{"formula": "surface Si vacancy on Si-terminated MoSi2(101) (C11b phase)", "case": "most stable termination, unreconstructed", "xc": "r2SCAN meta-GGA", "remark": "this method missed its lab check on pure metals' adatoms; this ideal face wouldn't be stable in equilibrium", "migration barrier along [010] [eV]": 1.05, "migration barrier perpendicular to [010] [eV]": 1.47}
{"formula": "diffusion of the pair of substitutional Al and a vacancy on Ta sites along the Σ7 (21-30) twin boundary in WC-type TaN", "xc": "DFT (PBEsol)", "remark": "not checked against measurements", "migration barrier along [0001] [eV]": 3.50, "migration barrier along [4-510] [eV]": 5.84}
{"formula": "titanium monosilicide", "sg": "Pnma, No. 62", "case": "interstitial Ru diffusion, setting with b shortest and a longest", "xc": "optB86b-vdW on r2SCAN geometries", "remark": "not checked against measurements", "migration energy along [010] [eV]": 1.13, "migration barrier in all three dimensions [eV]": 1.48, "highest saddle-point energy along the Ru diffusion path relative to bulk Ru [eV]": 4.54}
{"formula": "diffusion of the interstitial N along the (101)[010] symmetric tilt grain boundary in θ-CuAl2", "xc": "DFT (PBEsol)", "remark": "not checked against measurements; a lower structure of the clean boundary exists", "migration barrier along [010] [eV]": 2.44, "migration barrier along [-101] [eV]": 2.44, "minimum migration barrier over directions, relative to the bulk value [eV]": 0.88, "migration barrier in the easiest direction minus the bulk's, plus the segregation energy [eV]": 0.36}
{"formula": "IrAl intermetallic", "sg": "Pm-3m, No. 221", "case": "Au diffusing by the vacancy mechanism, occupying the Ir lattice site, associated with a missing Ir atom", "xc": "optB86b-vdW on r2SCAN geometries", "remark": "not checked against measurements; an upper bound; activation energies built on it missed their lab check", "migration barrier in all three dimensions [eV]": 4.22, "highest transition-state energy among the impurity hops, referenced to the ground-state impurity–vacancy complex [eV]": 2.22}